Calculations on the band of the Si-O stretch of OH bonded to Si (mixed with the motion of the slab's own bonds; the lower in wavenumber of 2 such; 2 modes per cell) at the reacting site after the step O-H* + SiH3(NiPr2) → O-SiH3* + HNiPr2 on a-SiO2 (4.1 OH/nm²) (cell area 1.5 nm²) with r2SCAN+rVV10 (remark: one small patch, and a learned potential made the glass; the product may have lower forms) yield a d_avg of the bonds involved in the stretching mode of 1.628 Å, a Cartesian force constant of the bonded pair projected onto the bond axis of 26.1 eV/Å² and an assigned motion's contribution to the vibrational band of 65 %.